Simulation summary

Co2Fe4O9 (No. 165), (01-12) surface plane / r2SCAN meta-GGA / surface energy 1.3 J/m²
KS8V4 (No. 187) / r2SCAN meta-GGA / bulk modulus 32 GPa
BeO6V2 (No. 153) / HSE06 hybrid DFT / calculated least direct gap 3.95 eV / density 2.48 g/cm³ / energy above competing phases 19 meV/atom
LaNbS4 (No. 2) / r2SCAN+rVV10 / volume 22 Å³ per atom
CrO4Os (No. 109) / r2SCAN+rVV10 / volume 10 Å³ per atom
Zr3Nb2Sn2Si (Cmcm) / the RPA on formation and cohesion (on r2SCAN's orbitals) (remark: from hcp Zr and white Sn) / formation energy by the RPA -0.65 eV per atom
MnO3Zn2 (No. 8), (310) surface plane / r2SCAN+U / surface energy 1.1 J/m²
Rh2S5Zr (No. 63) / PET-MAD, harmonic, on a structure that the potential relaxed and DFT didn't / lowest optical phonon at Γ (negative if imaginary) by a learned potential 45 cm⁻¹ / highest phonon at Γ without the LO shift by a learned potential 386 cm⁻¹ / lowest phonon among the waves that double the cell (negative if imaginary) by a learned potential 9 cm⁻¹ / most imaginary phonon (negative, or 0 if there is none) by a learned potential 0 cm⁻¹ / top of the phonon spectrum by a learned potential 387 cm⁻¹ / mean phonon frequency by a learned potential 227 cm⁻¹
Ba3Gd3NaPtSr6Te12 (No. 1) / HSE06 hybrid DFT / calculated band gap 0.6 eV
Rb2CuS2 (Immm) / r2SCANh / largest atomic moment 0.40 μB / magnetisation 0.00 T / lead of parallel spins over the best other order -25 meV per magnetic atom
Mg3Nb6O11 (No. 164) / r2SCAN meta-GGA / density 5.66 g/cm³ / energy above competing phases -18 meV/atom / cohesive energy 6.43 eV/atom
Cs3Mn3InAsF9 (I-42m) / r2SCAN meta-GGA / density 5.12 g/cm³ / energy above competing phases 42 meV/atom / cohesive energy 4.10 eV/atom